Simulation summary

When monoclinic C16H10HgN4S4 (C2) is calculated with rVV10 (remark: doubtful: the cell isn't fully relaxed), the electron effective mass is 0.56 electron masses. When hexagonal AgAlMg2 (P6_3/mmc) is calculated with HSE12, the theoretical band gap is 0.0 eV. We ran DFT (PBEsol) on tetragonal Al4V5 (I4/mmm) (under biaxial strain of +1% in the (110) plane) and found that its volume is 14 Å³ per atom. In experiments on unstrained OSn (P4/nmm), the band gap is 0.7 eV. When tetragonal OSn (I4/m) (under biaxial strain of -2.4% in the (100) plane) is calculated with r2SCAN+rVV10, the theoretical band gap is 1.0 eV. We ran DFT (r2SCAN) on tetragonal Fe2Mg4Rh8ScZr (I4/mmm) and found that its density of states within about 0.4 eV of the Fermi level is 0.364 states/eV per atom, its spin polarisation near the Fermi level is -1.81 % and its largest spin moment on one atom is 3.409 μB. When orthorhombic BaFeO5Sr2 (Immm) (magnetic moments reversed on every other (001) plane) is calculated with DFT (PBEsol), the density is 5.831 g/cm³ and the mean distance to the nearest neighbour is 2.141 Å. When orthorhombic AsGaIn2P2 (Immm) (under 10 GPa) is calculated with DFT (PBEsol), the volume is 18 Å³ per atom. We ran DFT (r2SCAN) on tetragonal MoN4Zr4 (I4/m) (under biaxial strain of +1.5% in the (001) plane) and found that its volume is 13 Å³ per atom.